Simulation summary

- GaIr₃W₂ in P4/mmm: r2SCAN elastic modulus c11 634 GPa, elastic modulus c12 123 GPa, elastic modulus c13 217 GPa, elastic modulus c33 443 GPa, elastic modulus c44 170 GPa, elastic modulus c66 115 GPa
- NiSeTe₂Y₄ in P2/m: r2SCAN+rVV10 elastic modulus c11 113 GPa, elastic modulus c12 37.3 GPa, elastic modulus c13 43.9 GPa, elastic modulus c22 119 GPa, elastic modulus c23 49.0 GPa, elastic modulus c33 109 GPa
- NbAsSe5 in P21/m: r2SCAN+rVV10 elastic modulus c46 5.0 GPa
- Ca₂Na₃O₆Os in C2/m: r2SCAN elastic modulus c11 195 GPa, elastic modulus c12 56.2 GPa, elastic modulus c13 39.0 GPa, elastic modulus c22 187 GPa, elastic modulus c23 32.0 GPa, elastic modulus c33 137 GPa
- Ag₂SSe₂Zr in C2/m: r2SCAN (remark: elastically unstable) elastic modulus c46 5.1 GPa
- C₆H₆CuIN₂O in P2₁/c: r2SCAN+rVV10 elastic modulus c46 -1.1 GPa
- PdPtTe₃ in R-3m: r2SCAN+rVV10 elastic modulus c11 153 GPa, elastic modulus c12 58.6 GPa, elastic modulus c13 39.1 GPa, elastic modulus c33 63.7 GPa, elastic modulus c44 35.9 GPa, elastic modulus c14 20.3 GPa
- C₇H₇LiO₄ in P2₁/c: r2SCAN+rVV10 elastic modulus c11 23.6 GPa, elastic modulus c12 14.4 GPa, elastic modulus c13 11.0 GPa, elastic modulus c22 20.8 GPa, elastic modulus c23 14.0 GPa, elastic modulus c33 24.9 GPa
- Ba₅SrTe₆ in C2/m: r2SCAN+rVV10 elastic modulus c11 57.2 GPa, elastic modulus c12 17.0 GPa, elastic modulus c13 24.7 GPa, elastic modulus c22 57.2 GPa, elastic modulus c23 24.7 GPa, elastic modulus c33 49.4 GPa
- Rb2Mg(SeO4)2·6H2O in P21/c: r2SCAN elastic modulus c11 35.1 GPa, elastic modulus c12 18.1 GPa, elastic modulus c13 21.8 GPa, elastic modulus c22 41.4 GPa, elastic modulus c23 14.2 GPa, elastic modulus c33 43.2 GPa
- Ag₃Cr₈Se₁₆Zn in R3m: r2SCAN elastic modulus c11 102 GPa, elastic modulus c12 60.1 GPa, elastic modulus c13 57.9 GPa, elastic modulus c33 104 GPa, elastic modulus c44 17.9 GPa, elastic modulus c14 -3.1 GPa
- AsNi₅Sc in P4/mmm: r2SCAN elastic modulus c11 236 GPa, elastic modulus c12 135 GPa, elastic modulus c13 127 GPa, elastic modulus c33 244 GPa, elastic modulus c44 77.3 GPa, elastic modulus c66 80.0 GPa
- Hf3In5 in Cmmm: r2SCAN elastic modulus c11 149 GPa, elastic modulus c12 65.4 GPa, elastic modulus c13 79.0 GPa, elastic modulus c22 146 GPa, elastic modulus c23 62.3 GPa, elastic modulus c33 147 GPa
- NSiTa₃ in Cmcm: r2SCAN elastic modulus c11 395 GPa, elastic modulus c12 186 GPa, elastic modulus c13 201 GPa, elastic modulus c22 391 GPa, elastic modulus c23 170 GPa, elastic modulus c33 506 GPa
- double perovskite Ca₂FeO₆Re: r2SCAN+U elastic modulus c46 2.1 GPa
- C₃Er₂Fe₁₇ in R-3m: r2SCAN elastic modulus c11 256 GPa, elastic modulus c12 95.2 GPa, elastic modulus c13 98.0 GPa, elastic modulus c33 309 GPa, elastic modulus c44 77.9 GPa, elastic modulus c14 -0.6 GPa
- Bi₄CaSrZn₂ in I4mm: r2SCAN+rVV10 elastic modulus c11 87.7 GPa, elastic modulus c12 37.3 GPa, elastic modulus c13 23.9 GPa, elastic modulus c33 44.9 GPa, elastic modulus c44 15.0 GPa, elastic modulus c66 34.9 GPa
- BaCaSi in P4/nmm: r2SCAN elastic modulus c11 63.4 GPa, elastic modulus c12 5.8 GPa, elastic modulus c13 23.7 GPa, elastic modulus c33 57.8 GPa, elastic modulus c44 12.9 GPa, elastic modulus c66 24.2 GPa
- BrNdS in P2₁/c: r2SCAN+rVV10 elastic modulus c44 25.0 GPa, elastic modulus c55 13.9 GPa, elastic modulus c66 28.7 GPa, elastic modulus c15 8.8 GPa, elastic modulus c25 1.9 GPa, elastic modulus c35 -0.5 GPa
- FeSn₂Y₂ in C2/m: r2SCAN elastic modulus c46 -1.3 GPa
- Nb3CS3 in P21/m: r2SCAN elastic modulus c46 -1.6 GPa
- C₉H₁₆O₄ in P-1: r2SCAN+rVV10 elastic modulus c45 -2.3 GPa, elastic modulus c46 0.7 GPa, elastic modulus c56 2.5 GPa
- BaCaPd₂Zn₂ in P-3m1: r2SCAN elastic modulus c11 96.3 GPa, elastic modulus c12 54.6 GPa, elastic modulus c13 42.7 GPa, elastic modulus c33 50.9 GPa, elastic modulus c44 23.0 GPa, elastic modulus c14 1.5 GPa
- BaBi₂CuPt in P2₁/m: r2SCAN+rVV10 elastic modulus c11 106 GPa, elastic modulus c12 54.8 GPa, elastic modulus c13 55.4 GPa, elastic modulus c22 88.4 GPa, elastic modulus c23 56.1 GPa, elastic modulus c33 105 GPa
- Cu₂HfS₂Se in C2/m: r2SCAN elastic modulus c44 15.2 GPa, elastic modulus c55 25.5 GPa, elastic modulus c66 23.0 GPa, elastic modulus c15 21.2 GPa, elastic modulus c25 10.9 GPa, elastic modulus c35 13.3 GPa
- Mn₂O₇Si₂ in Cmcm: r2SCAN+U elastic modulus c44 71.1 GPa, elastic modulus c55 20.1 GPa, elastic modulus c66 13.2 GPa
- C₂H₈Cl₂CoN₄S₂ in Cc: r2SCAN+rVV10 elastic modulus c46 -0.6 GPa
- Bi₁₂Ni₄Sr in Im-3: r2SCAN+rVV10 elastic modulus c11 123 GPa, elastic modulus c12 44.2 GPa, elastic modulus c44 18.2 GPa
- Co₂F₅ in Cc: r2SCAN+U elastic modulus c11 57.5 GPa, elastic modulus c12 45.5 GPa, elastic modulus c13 40.2 GPa, elastic modulus c22 138 GPa, elastic modulus c23 59.5 GPa, elastic modulus c33 130 GPa
- C15 GdNi₂: r2SCAN elastic modulus c11 176 GPa, elastic modulus c12 99.6 GPa, elastic modulus c44 57.2 GPa
- C₃₂H₃₂CuN₂O₁₀ in P-1: r2SCAN+rVV10 elastic modulus c11 23.5 GPa, elastic modulus c12 24.7 GPa, elastic modulus c13 10.8 GPa, elastic modulus c22 55.3 GPa, elastic modulus c23 9.6 GPa, elastic modulus c33 18.8 GPa
- LaAgAl in C2/m: r2SCAN elastic modulus c44 24.2 GPa, elastic modulus c55 20.9 GPa, elastic modulus c66 33.4 GPa, elastic modulus c15 6.4 GPa, elastic modulus c25 5.6 GPa, elastic modulus c35 -1.8 GPa